Ga5AlAs6 (R3)
functional: PBE
E_form: -0.36 eV per atom

Ba2ScTaO6 (Pmm2)
functional: SCAN
remark: doubtful: it includes the strain energy of another functional's geometry
E_form: -3.49 eV per atom

CoNi4Si10 (R-3m)
functional: SevenNet-0 (machine-learned potential)
E_form: -0.40 eV per atom

ordered AlAs0.5P0.5 (P-4m2)
functional: SevenNet-l3i5 (machine-learned potential)
E_form: -0.57 eV per atom

SbGaAs2 (Cm)
functional: PBEsol
E_form: -0.05 eV per atom

LuAlO3 (C2/m)
functional: MACE-MPA-0+D3(BJ) (machine-learned potential)
E_form: -3.46 eV per atom

BiF3 (P63/mmc)
functional: PBEsol
E_form: -2.38 eV per atom
expt.: BiF3 (phase not stated): formation enthalpy = -910.8 kJ/mol (298 K)

CuGaS2 (Amm2)
functional: WC
E_form: -0.57 eV per atom